{"formula": "Zr2InC", "sg": "R-3m", "case": "neutral B interstitial, 52-atom cell", "xc": "LDA", "density of states within about 0.4 eV of the Fermi level [states/eV per atom]": 0.354}
{"formula": "SrSi2", "sg": "R-3m", "case": "barium-for-strontium substitution, site fraction 1/8", "xc": "HSE06", "density of states within about 0.4 eV of the Fermi level [states/eV per atom]": 0.116}
{"formula": "La5IrGa2", "sg": "Pbam", "xc": "PBEsol", "density of states within about 0.4 eV of the Fermi level [states/eV per atom]": 1.079, "shear modulus (Hill average) [GPa]": 18.03, "Young's modulus (Hill average) [GPa]": 48.23, "Poisson's ratio (Hill average)": 0.338, "longitudinal speed of sound in a polycrystal [km/s]": 3.122, "transverse speed of sound in a polycrystal [km/s]": 1.546}
{"formula": "LaZnAsN", "sg": "P6_3mc", "xc": "HSEsol", "density of states within about 0.4 eV of the Fermi level [states/eV per atom]": 0.656}
{"formula": "TaNi3", "sg": "P63/mmc", "case": "Mo substituting for Ta, 1 in 6", "xc": "r2SCAN+SOC", "density of states within about 0.4 eV of the Fermi level [states/eV per atom]": 0.568}
{"formula": "α′-Ag3In", "sg": "Pm-3m", "xc": "r2SCAN+rVV10+SOC", "density of states within about 0.4 eV of the Fermi level [states/eV per atom]": 0.301}
{"formula": "Ti5Hf2C2N5", "sg": "C2/m", "case": "neutral hafnium vacancy, 42-atom simulation cell", "xc": "optB88-vdW", "density of states within about 0.4 eV of the Fermi level [states/eV per atom]": 0.312}
{"formula": "Pt2B", "sg": "P6_3/mmc", "xc": "optB86b-vdW", "density of states within about 0.4 eV of the Fermi level [states/eV per atom]": 0.505}
{"formula": "CoPdNi3", "sg": "Cm", "xc": "r²SCAN", "density of states within about 0.4 eV of the Fermi level [states/eV per atom]": 1.091, "spin polarisation near the Fermi level [%]": -71.01, "largest spin moment on one atom [μB]": 1.950}
{"formula": "TiAgAl2", "sg": "I-4m2", "case": "neutral silver antisite on the aluminum site (site 1 of 2), 36-atom simulation cell", "xc": "r2SCAN+SOC", "density of states within about 0.4 eV of the Fermi level [states/eV per atom]": 0.757}
{"formula": "Ba2LaFe3O9", "sg": "P-3m1", "case": "neutral Fe vacancy (site 1 of 2), 45-atom cell", "xc": "r²SCAN", "density of states within about 0.4 eV of the Fermi level [states/eV per atom]": 0.112, "spin polarisation near the Fermi level [%]": 40.54, "net spin moment of the cell [μB]": 31, "largest spin moment on one atom [μB]": 3.488}
{"formula": "HfTa5N6", "sg": "P-3m1", "case": "zirconium-for-hafnium substitution, site fraction 1/4", "xc": "r2SCAN+SOC", "density of states within about 0.4 eV of the Fermi level [states/eV per atom]": 0.291}
{"formula": "TaW7", "sg": "P-4m2", "case": "neutral tungsten vacancy (site 1 of 3), 32-atom simulation cell", "xc": "SOGGA11", "density of states within about 0.4 eV of the Fermi level [states/eV per atom]": 0.640}
{"formula": "W3VS7Te", "sg": "P1", "case": "antimony-for-tungsten substitution (next to 6 S), site fraction 1/6", "xc": "optB88-vdW", "density of states within about 0.4 eV of the Fermi level [states/eV per atom]": 0.267}
{"formula": "UCo5Si3", "sg": "P4/mmm", "case": "ruthenium-for-cobalt substitution (14-fold site), x_Ru = 5%", "xc": "rev-vdW-DF2", "density of states within about 0.4 eV of the Fermi level [states/eV per atom]": 1.477, "spin polarisation near the Fermi level [%]": 26.11, "net spin moment of the cell [μB]": 12.12, "largest spin moment on one atom [μB]": 1.468}
{"formula": "SrMg2PtGe", "sg": "I4mm", "case": "neutral Ge vacancy, 25-atom cell", "xc": "r²SCAN", "density of states within about 0.4 eV of the Fermi level [states/eV per atom]": 0.386}